Calculated properties

With r²SCAN, we obtain for DyNi₂Ge₂ (space group I4/mmm, no. 139) a ρλ along the worst axis of 12.5 ×10⁻¹⁶ Ω m².
With r²SCAN, we obtain for Sc4Ni2PdZn (space group R-3m) a ρλ along the worst axis of 11.4 ×10⁻¹⁶ Ω m².
With r²SCAN, we obtain for LaCoSi₃ (space group I4mm, no. 107) a ρλ along the worst axis of 18.9 ×10⁻¹⁶ Ω m².
Calculations on SrPtGe (space group I41md) with r²SCAN yield a ρλ along the worst axis of 60.7 ×10⁻¹⁶ Ω m².
With r²SCAN, we obtain for LaTiPt2Zn (space group I-4m2) a ρλ along the worst axis of 29.6 ×10⁻¹⁶ Ω m² and a current spin polarization of -16 %.
Calculations on V₄WFe₅ (space group P4/mmm, no. 123) with r²SCAN yield a ρλ along the worst axis of 16.9 ×10⁻¹⁶ Ω m² and a current spin polarization of 22 %.
With r²SCAN, we obtain for VRh₃ (space group Pmmn, no. 59) a ρλ along the worst axis of 13.2 ×10⁻¹⁶ Ω m².
With r²SCAN, we obtain for TbCd₃ (space group P6₃/mmc, no. 194) a ρλ along the worst axis of 17.8 ×10⁻¹⁶ Ω m².
With r²SCAN, we obtain for La₂Ag₃Au₄ (space group Fmmm, no. 69) a ρλ along the worst axis of 18.0 ×10⁻¹⁶ Ω m².
Calculations on CmIn (space group P4/mmm, no. 123) with r²SCAN yield a ρλ along the worst axis of 57.5 ×10⁻¹⁶ Ω m².
Calculations on NaSrCd₂F₈ (space group Pmmm, no. 47) with r²SCAN yield a ρλ along the worst axis of 126 ×10⁻¹⁶ Ω m² and a current spin polarization of -100 %.
Calculations on Mg₃AgAu₆ (space group P2₁/m, no. 11) with r²SCAN yield a ρλ along the worst axis of 18.9 ×10⁻¹⁶ Ω m².